PBEsol (partly with r2SCAN force constants) + T-matrix and Boltzmann transport gives the O_N defect in β-N4Si3 (P63/m, no. 176) (N 2c site on the threefold axis, -1 charge state, free-carrier scattering neglected, defect concentration 1 × 10²⁰ cm⁻³, directionally averaged) (remark: the same calculation in r2SCAN missed its lab check on dopants that give free carriers; the defect's scattering is probably a little low; this method makes the pure crystal's conductivity far too high) an extra thermal resistivity at T = 300 K of 4.7 m K/kW.